Al(CH3)2* + ScI3* → Al(CH3)2I* + ScI2* on Al3Sc(111) (Al/Sc termination) by harmonic transition-state theory on r²SCAN+rVV10//rev-vdW-DF2 (remark: the same calculation in rev-vdW-DF2 missed its lab check on barriers; the saddle is only one stage's, and another may be higher; the barrier may be too low, as DFT didn't follow the whole path; DFT didn't follow the whole path) → log10 of the forward rate constant in s⁻¹ (200 °C, per site at unit coverages) 2.0, log10 of the forward rate constant in s⁻¹ (300 °C, per site at unit coverages) 4.0, log10 of the forward rate constant in s⁻¹ (400 °C, per site at unit coverages) 5.5, log10 of the backward rate constant in s⁻¹ (300 °C, per site at unit coverages) 13.1
(100) surface of LiF, reaction Li* + F* + SiBr4(g) → LiBr* + SiFBr3(g) at a top Li atom (originally bonded to 5 F), 1.18 nm² cell by RPBE//r²SCAN+rVV10 (remark: not checked against measurements) → reaction energy of the ligand's uptake 0.03 eV
noncentrosymmetric orthorhombic Pca2₁ polymorph of ZrO2, (101) film at -1% biaxial strain, single domain, axis 1 the long one and 3 along the polarization as counted from fluorite by PBEsol (remark: not checked against measurements) → elastic constant C11 388 GPa, elastic constant C22 371 GPa, elastic constant C33 364 GPa, elastic constant C23 128 GPa, elastic constant C13 121 GPa, elastic constant C12 162 GPa
conversion of CH3C(O)OOH and Ge(OH)2(GeH3)2 to CH3COOH and Ge(OH)2(GeH3)(OGeH3) in an aqueous medium, undissociated molecules at 1 mol/L in pure water, no explicit solvent by ωB97M-V/SMD//B3LYP-D4 (remark: checked against only a few measurements) → Gibbs energy of reaction at 25 °C -381.5 kJ/mol, electronic energy of reaction -385.6 kJ/mol
Ta in place of one Ir atom 0.7 Å below the stepped Ir(211) surface by rev-vdW-DF2 → height of Ta above the clean surface's top atoms -0.64 Å, displacement of Ta from the lattice site 0.07 Å, distance from Ta to the nearest Ir 2.63 Å, Bader charge of Ta 1.49 e, largest displacement of a host atom 0.05 Å
rutile SnO2 (space group P42/mnm), (V_Sn + Nb_Sn) complex, charge -3 by r2SCAN (remark: such values missed their lab check) → initial-state O 1s binding-energy shift from the perfect crystal (mean over 2 atoms 1.4 Å from the defect's centre) -1.22 eV, initial-state O 1s binding-energy shift from the perfect crystal (mean over 2 atoms 2.6 Å from the defect's centre) -2.27 eV, initial-state O 1s binding-energy shift from the perfect crystal (mean over 2 atoms 2.7 Å from the defect's centre) -0.90 eV, initial-state O 1s binding-energy shift from the perfect crystal (mean over 2 atoms 3.5 Å from the defect's centre, the lower in value of 2 sorts there) -2.65 eV, initial-state O 1s binding-energy shift from the perfect crystal (mean over 2 atoms 3.5 Å from the defect's centre, the higher in value of 2 sorts there) -1.05 eV, initial-state O 1s binding-energy shift from the perfect crystal (one atom 3.9 Å from the defect's centre) -0.87 eV
nitrogen interstitial in the subsurface region of C54-TiSi2(111) (Si-terminated), axes a < b < c, 1.5 N atoms/nm², most stable site 2.15 to 4.3 Å deep by r²SCAN+rVV10 on rescaled rev-vdW-DF2 geometries (remark: the same calculation in rev-vdW-DF2 missed its lab check on pure metals; the clean surface is partly reconstructed) → absorption energy (N taken from gaseous NH3 minus 3/2 H2, negative if exothermic) 1.28 eV, energy relative to N on the surface 1.63 eV
a shorted capacitor of wurtzite AlN (0001) between Pt(111) electrodes, 16 cation planes thick, fcc Pt strained to fit the film, abrupt single-domain model by RPBE on r²SCAN+rVV10 geometries (remark: the same calculation in HSE06 missed its lab check; an electrode reconstructed) → electron barrier (interface that the polarization points away from) 3.04 eV, electron barrier (interface that the polarization points toward) 3.03 eV, hole barrier (interface that the polarization points away from) 1.30 eV, hole barrier (interface that the polarization points toward) 1.31 eV
a-InGaZnO4 cooled at a rate of 270 × 10¹² K/s, O atom (bonded to 2 In and 1 Ga at 1.83 to 2.23 Å), defect-free, quenched sample 7 by r2SCAN (remark: such values missed their lab check; a learned potential made the glass) → quadrupole coupling C_Q of ¹⁷O 5.00 MHz, field-gradient asymmetry η 0.54
Mo (110), bare, reaction Mo(NtBu)2(NMe2)2 → Mo(NtBu)2(NMe2)* + NMe2* (Mo(NtBu)2(NMe2)2 = bis(tert-butylimido)bis(dimethylamido)molybdenum) at a full inhibitor layer of butanal (bound by butanal → C4H7O* + ½ H2; 5.9 per nm²), 1.54 nm² cell, gas at 10 Pa by transition-state theory on r²SCAN+rVV10 (remark: not checked against measurements; a structure isn't fully relaxed; from a constrained structure, not a true saddle; the final products' energy is unknown; with estimated vibrations) → log10 of the net rate per site in s⁻¹, ignoring competing reactions (150 °C) -62.6, log10 of the net rate per site in s⁻¹, ignoring competing reactions (250 °C) -52.0, log10 of the net rate per site in s⁻¹, ignoring competing reactions (350 °C) -44.8
4H-SiC(0001):H, reaction SiHCl(g) + H* → SiH2Cl* (insertion in a surface bond) at a surface Si atom, 0.98 nm² cell by r²SCAN+rVV10 → Bader charge of the reacting H atom at the transition state -0.77 e
amorphous HfO2 with 6.7 OH groups/nm², surface Hf atom (bonded to 6 O, and to O of the adsorbate; 3.2 Å below the adsorbate-free surface's top heavy atom) beside reacted HCOOH (split into CHO2 (on Hf) and H (on O)), coverage 0.84 per nm² by HSE06 ΔSCF on r²SCAN+rVV10 geometries (remark: its lab check passed, but had no case like this; one small patch, and a learned potential made the glass; its calibration, in a metal, may not carry over; other products may be lower; less sure for a transition metal in a compound) → core-level Hf 4f7/2 binding energy (from the vacuum level of the adsorbate-free surface, calibrated to one measured line) 20.71 eV
amorphous Ga-Zn oxide (Ga:Zn = 1:5), Zn atom (bonded to 3 O; to 4 O without the defect; 1.57 Å from the defect) at an O vacancy (charge 0; the missing O was bonded to 1 Ga and 3 Zn; nearest metals Zn at 1.3 Å, Zn at 1.6 Å, Zn at 1.8 Å, Ga at 2.3 Å and Zn at 3.3 Å) by r2SCAN (remark: such values missed their lab check; a learned potential made the glass) → quadrupole coupling C_Q of ⁶⁷Zn 10.5 MHz, field-gradient asymmetry η 0.45
(10-10) 180° domain wall in wurtzite Al0.926Sc0.037B0.037N, the zigzag inversion boundary IDB*, one random arrangement of 216 sites by r²SCAN+rVV10 → lattice constant a (of a single domain) 3.102 Å, lattice constant c (of a single domain) 4.951 Å
polar orthorhombic (Pca21) HfO2 with B on 12.5% of the cation sites and compensating vacancies on 3.12% of the O sites, stress-free, one quasi-random Hf28B4O62 cell, single domain, axis 1 the long one and 3 along the polarization as counted from fluorite by r²SCAN+rVV10 (remark: not checked against measurements) → elastic constant C11 321 GPa, elastic constant C22 318 GPa, elastic constant C33 364 GPa, elastic constant C23 104 GPa, elastic constant C13 103 GPa, elastic constant C12 106 GPa
diamond cubic Si, Ti_i, charge +2, spin 1, about C3v symmetry, nucleus: Si with 4 Si at 2.35 to 2.36 Å, 4.51 Å from the atom with the most spin, mean of 6 alike by r²SCAN on HSE06 geometries (remark: the isotropic part lacks core polarization) → isotropic ²⁹Si hyperfine coupling a -4.81 MHz, axial ²⁹Si hyperfine coupling b (A∥ = a + 2b) -0.21 MHz
In-Ga-Zn oxide (amorphous, 4:2:3 metal atomic ratio), O atom (bonded to 2 In, 1 Ga and 1 Zn; 2.73 Å from the defect) at an O vacancy holding two H (charge +2; as one H on metal and a hydroxyl; the missing O was bonded to 3 In and 1 Zn; nearest metals In at 2.0 Å, Zn at 2.1 Å, In at 2.3 Å, In at 2.7 Å and Ga at 3.1 Å) by r2SCAN (remark: such values missed their lab check; a learned potential made the glass; the sign means little, as η is near 1) → quadrupole coupling C_Q of ¹⁷O -1.94 MHz, field-gradient asymmetry η 0.98
In-Ga-Zn oxide (amorphous, 1:3:6 metal atomic ratio), O atom (bonded to 1 Ga and 3 Zn; 2.76 Å from the defect) at an O vacancy (charge 0; the missing O was bonded to 2 Ga and 1 Zn; nearest metals Ga at 1.3 Å, Ga at 1.7 Å, Zn at 2.3 Å, Ga at 3.1 Å and Zn at 3.1 Å) by r2SCAN (remark: such values missed their lab check; a learned potential made the glass) → quadrupole coupling C_Q of ¹⁷O 2.19 MHz, field-gradient asymmetry η 0.29
In-Ga-Zn oxide (amorphous, 3:1:1 metal atomic ratio), In atom (bonded to 5 O; to 6 O without the defect; 2.72 Å from the defect) at an O vacancy holding two H (charge +2; as one H on metal and a hydroxyl; the missing O was bonded to 3 In; nearest metals In at 1.8 Å, In at 2.5 Å, In at 2.7 Å, Zn at 3.3 Å and In at 3.5 Å) by r2SCAN (remark: such values missed their lab check, which had only other elements; a learned potential made the glass) → quadrupole coupling C_Q of ¹¹⁵In 357 MHz, field-gradient asymmetry η 0.20
gaseous OEt, name: ethoxyl radical by binary-encounter-Bethe (BEB) theory on Hartree-Fock orbitals with an ωB97M-V threshold (remark: not checked against measurements; a structure keeps a stray imaginary mode) → electron-impact ionization rate coefficient (Maxwellian electrons, kT = 2 eV) 6.3e-17 m³/s, electron-impact ionization rate coefficient (Maxwellian electrons, kT = 3 eV) 6.7e-16 m³/s, electron-impact ionization rate coefficient (Maxwellian electrons, kT = 5 eV) 5.6e-15 m³/s, electron-impact ionization rate coefficient (Maxwellian electrons, kT = 10 eV) 3.6e-14 m³/s
the gas-phase dissociative ionization e⁻ + RuEt → Ru + C2H5⁺ + 2 e⁻ by r²SCAN-D4//ωB97X-D3(BJ) (remark: not checked against measurements; a species has a lower, rearranged form; an atom's spin-orbit lowering may be too small) → thermochemical threshold energy at 0 K 10.38 eV
In-Ga-Zn oxide (amorphous, 1:1:2 metal atomic ratio), Zn atom (neighbours O at 1.93, 1.94, 1.94 and 2.33 Å; nearest metal Ga at 2.82 Å; 2.37 Å from the defect) at an O vacancy (charge +2; the missing O was bonded to 2 Ga and 1 Zn; nearest metals Ga at 2.1 Å, Zn at 2.4 Å, Zn at 3.1 Å, Ga at 3.2 Å and Zn at 3.5 Å) by r2SCAN (remark: such values missed their lab check; a learned potential made the glass) → quadrupole coupling C_Q of ⁶⁷Zn 38.4 MHz, field-gradient asymmetry η 0.21
noncentrosymmetric orthorhombic Pca2₁ polymorph of Hf0.5Zr0.5O2, (001) film at -3% biaxial strain, one quasi-random Hf16Zr16O64 cell by r2SCAN (remark: not checked against measurements) → mean static permittivity (at fixed strain) 21.3, static permittivity normal to the film (at fixed strain) 23.2, mean optical permittivity 4.90, static permittivity along the long axis a (at fixed strain) 18.6, static permittivity along b (at fixed strain) 22.1, static permittivity along the polar axis c (at fixed strain) 23.2
amorphous SiO2 with 4.1 OH/nm², reaction O-H* + O-Ru(EtCp)* → (O)2Ru* + EtCpH (later ligand exchange; following O-H* + Ru(EtCp)(dmpd) → O-Ru(EtCp)* + Hdmpd; the grafted Ru is bonded to one O and one OH of the surface; dmpd = 2,4-dimethylpentadienyl), 1.45 nm² cell by r²SCAN+rVV10 (remark: may be largely strain; one patch of a glass that a learned potential made) → zero-point correction to the reaction energy (to the separated products) -0.07 eV